Calculated properties

crystal  space group  system  functional  remark  result
CrCo4  C2/m  neutral Co vacancy defect, 30-atom cell  r2SCAN  doubtful: the cells may be in different spin or electronic states, so their differences needn't come from the stated change  mean outward NN displacement Δr around the defect -0.017 Å; maximum displacement of a host atom from its unrelaxed position 0.143 Å
ordered Zr0.5Ti1.5WSi2  Amm2  -  PET-OMAD-S (machine-learned potential)  -  V/N 15.0 Å3/atom
Co7CuAg2  Amm2  -  PET-OMat-S (machine-learned potential)  -  ΔHf 0.21 eV/atom
Sr2NiH5(100) slab  I4mm  7.8 Å film  optB88-vdW  -  vacuum work function 1.93 eV
Ca2BiF  P2_1/c  -  PBEsol  -  ΔHf -2.04 eV/atom
Ag2SiS3  Cc  Ag-site Zn (site 1 of 2), 1 in 12  PBEsol  doubtful: the moment doesn't fit the electron count, so bands are partly filled on this k-mesh  calculated widest gap in the density of states around EF 0.718 eV; calculated E_LUMO − E_HOMO 0.000 eV
LaFeSi2  P2_1/m  -  PBEsol  -  average DOS within approximately ±0.4 eV of the Fermi level 0.566 states/eV per atom
Nb4AlB  P4/mcc  (101) surface, 3.9 Å film  HSE12  -  vacuum work function 3.87 eV